Computed values

HSE gives B on Si's site next to interstitial H in 4H-SiC (space group P63mc) (in its lowest form at each charge) (remark: not checked against measurements) a V$_{rel}$ (q = 0) of -1.4 Å3, a rate of change of formation energy with (001) in-plane biaxial tensile strain at charge 0 of 183 meV/% and a strain derivative of the defect formation energy under uniaxial tension along [100], charge state 0 of 72 meV/%.

DD-r2SCAN predicts that a vacancy–Sn defect pair ($\mathrm{V_{O}}$–$\mathrm{Sn_{Hf}}$) in monoclinic HfO$_2$ (space group P2$_1$/c) (in its lowest form at each charge) (remark: not checked against measurements) has a relaxation volume in charge state +2 with the Fermi level at the valence band maximum of -1.1 Å3, a charge-state +2 relaxation volume, Fermi level pinned to the conduction band edge of 1.4 Å3, a biaxial strain coefficient of the formation energy ((001) plane, tensile strain positive) in charge state +2, Fermi energy at the valence-band maximum of 42 meV/% and a formation energy change per unit tensile strain under [100] uniaxial stress, q = +2, E$_F$ at the valence band maximum of 50 meV/%.